MgMnVF6 (P4_2nm) was studied in r2SCAN+U shifted to the HSE06 gap, where its direct optical absorption onset E_onset at 1 μm⁻¹ equals 4.60 eV, its calculated onset energy in excess of the band gap E_g equals 1.20 eV, its direct optical absorption onset E_onset at 10 μm⁻¹ equals 4.83 eV, its absorption coefficient at 589 nm from direct transitions equals 0.00 per μm and its ideal solar cell efficiency for a 0.5 μm thick absorber with direct absorption only equals 0.0 %.
Within r2SCAN shifted to the HSE06 gap, chenite Pb4Cu(SO4)2(OH)6 is found to have a direct optical absorption onset E_onset at 1 μm⁻¹ of 5.36 eV, a calculated onset energy in excess of the band gap E_g of 1.01 eV, a direct optical absorption onset E_onset at 10 μm⁻¹ of 6.15 eV, an absorption coefficient at 589 nm from direct transitions of 0.00 per μm and an ideal solar cell efficiency for a 0.5 μm thick absorber with direct absorption only of 0.0 %.
Li2Ta2O3F6 (P3121) was studied in r2SCAN shifted to the HSE06 gap, where its direct optical absorption onset E_onset at 1 μm⁻¹ equals 5.51 eV, its calculated onset energy in excess of the band gap E_g equals 0.01 eV, its direct optical absorption onset E_onset at 10 μm⁻¹ equals 5.57 eV, its absorption coefficient at 589 nm from direct transitions equals 0.00 per μm and its ideal solar cell efficiency for a 0.5 μm thick absorber with direct absorption only equals 0.0 %.
Sc2ZrMoO8 (Cmmm) was studied in r2SCAN shifted to the HSE06 gap, where its direct optical absorption onset E_onset at 1 μm⁻¹ equals 3.55 eV, its calculated onset energy in excess of the band gap E_g equals 0.63 eV, its direct optical absorption onset E_onset at 10 μm⁻¹ equals 3.93 eV, its absorption coefficient at 589 nm from direct transitions equals 0.00 per μm and its ideal solar cell efficiency for a 0.5 μm thick absorber with direct absorption only equals 1.6 %.
C9H3Cl3N4O5 (P2_1) was studied in r2SCAN+rVV10 shifted to the HSE06 gap, where its direct optical absorption onset E_onset at 1 μm⁻¹ equals 3.76 eV, its calculated onset energy in excess of the band gap E_g equals 0.07 eV, its direct optical absorption onset E_onset at 10 μm⁻¹ equals 3.94 eV, its absorption coefficient at 589 nm from direct transitions equals 0.00 per μm and its ideal solar cell efficiency for a 0.5 μm thick absorber with direct absorption only equals 0.4 %.
Within r2SCAN shifted to the HSE06 gap, barium tetratitanate (BaTi4O9) (Pmmn) is found to have a direct optical absorption onset E_onset at 1 μm⁻¹ of 4.71 eV, a calculated onset energy in excess of the band gap E_g of 0.28 eV, a direct optical absorption onset E_onset at 10 μm⁻¹ of 4.88 eV, an absorption coefficient at 589 nm from direct transitions of 0.00 per μm and an ideal solar cell efficiency for a 0.5 μm thick absorber with direct absorption only of 0.0 %.
LiCmO2 (P2_1/c) was studied in r2SCAN shifted to the HSE06 gap, where its direct optical absorption onset E_onset at 1 μm⁻¹ equals 5.03 eV, its calculated onset energy in excess of the band gap E_g equals 0.21 eV, its direct optical absorption onset E_onset at 10 μm⁻¹ equals 5.22 eV, its absorption coefficient at 589 nm from direct transitions equals 0.00 per μm and its ideal solar cell efficiency for a 0.5 μm thick absorber with direct absorption only equals 0.0 %.
Within r2SCAN+rVV10 shifted to the HSE06 gap, C9H7NO4Zn (C2/c) is found to have a direct optical absorption onset E_onset at 1 μm⁻¹ of 4.76 eV, a calculated onset energy in excess of the band gap E_g of 0.07 eV, a direct optical absorption onset E_onset at 10 μm⁻¹ of 4.80 eV, an absorption coefficient at 589 nm from direct transitions of 0.00 per μm and an ideal solar cell efficiency for a 0.5 μm thick absorber with direct absorption only of 0.0 %.
SrAl2(P2O7)2 (P-1) was studied in r2SCAN shifted to the HSE06 gap, where its direct optical absorption onset E_onset at 1 μm⁻¹ equals 8.06 eV, its calculated onset energy in excess of the band gap E_g equals 0.78 eV, its direct optical absorption onset E_onset at 10 μm⁻¹ equals 9.17 eV, its absorption coefficient at 589 nm from direct transitions equals 0.00 per μm and its ideal solar cell efficiency for a 0.5 μm thick absorber with direct absorption only equals 0.0 %.
C18H15NO6 (P-1) was studied in r2SCAN+rVV10 shifted to the HSE06 gap, where its direct optical absorption onset E_onset at 1 μm⁻¹ equals 3.84 eV, its calculated onset energy in excess of the band gap E_g equals 0.19 eV, its direct optical absorption onset E_onset at 10 μm⁻¹ equals 4.53 eV, its absorption coefficient at 589 nm from direct transitions equals 0.00 per μm and its ideal solar cell efficiency for a 0.5 μm thick absorber with direct absorption only equals 0.3 %.
C12H12N2S2 (P2_1) was studied in r2SCAN+rVV10 shifted to the HSE06 gap, where its direct optical absorption onset E_onset at 1 μm⁻¹ equals 3.80 eV, its calculated onset energy in excess of the band gap E_g equals 0.08 eV, its direct optical absorption onset E_onset at 10 μm⁻¹ equals 3.95 eV, its absorption coefficient at 589 nm from direct transitions equals 0.00 per μm and its ideal solar cell efficiency for a 0.5 μm thick absorber with direct absorption only equals 0.3 %.
KLi4AlO4 (P2_1/c) was studied in r2SCAN shifted to the HSE06 gap, where its direct optical absorption onset E_onset at 1 μm⁻¹ equals 6.26 eV, its calculated onset energy in excess of the band gap E_g equals 0.39 eV, its direct optical absorption onset E_onset at 10 μm⁻¹ equals 6.82 eV, its absorption coefficient at 589 nm from direct transitions equals 0.00 per μm and its ideal solar cell efficiency for a 0.5 μm thick absorber with direct absorption only equals 0.0 %.
Within r2SCAN+U+rVV10 shifted to the HSE06 gap, Na3Tl3CoBr8 (R-3m) is found to have a direct optical absorption onset E_onset at 1 μm⁻¹ of 3.47 eV, a calculated onset energy in excess of the band gap E_g of 0.30 eV, a direct optical absorption onset E_onset at 10 μm⁻¹ of 4.89 eV, an absorption coefficient at 589 nm from direct transitions of 0.00 per μm and an ideal solar cell efficiency for a 0.5 μm thick absorber with direct absorption only of 1.5 %.
Within r2SCAN+rVV10 shifted to the HSE06 gap, C20H14S2 (P-1) is found to have a direct optical absorption onset E_onset at 1 μm⁻¹ of 3.12 eV, a calculated onset energy in excess of the band gap E_g of 0.08 eV, a direct optical absorption onset E_onset at 10 μm⁻¹ of 3.49 eV, an absorption coefficient at 589 nm from direct transitions of 0.00 per μm and an ideal solar cell efficiency for a 0.5 μm thick absorber with direct absorption only of 2.8 %.
Within r2SCAN+U+rVV10 shifted to the HSE06 gap, CoGaBrCl4 (P-1) is found to have a direct optical absorption onset E_onset at 1 μm⁻¹ of 3.95 eV, a calculated onset energy in excess of the band gap E_g of 0.05 eV, a direct optical absorption onset E_onset at 10 μm⁻¹ of 4.88 eV, an absorption coefficient at 589 nm from direct transitions of 0.00 per μm and an ideal solar cell efficiency for a 0.5 μm thick absorber with direct absorption only of 0.0 %.
Within r2SCAN shifted to the HSE06 gap, Rb2LaPrO4 (P2/m) (remark: 4f levels left out) is found to have a direct optical absorption onset E_onset at 1 μm⁻¹ of 4.83 eV, a calculated onset energy in excess of the band gap E_g of 0.13 eV, a direct optical absorption onset E_onset at 10 μm⁻¹ of 5.34 eV, an absorption coefficient at 589 nm from direct transitions of 0.00 per μm and an ideal solar cell efficiency for a 0.5 μm thick absorber with direct absorption only of 0.0 %.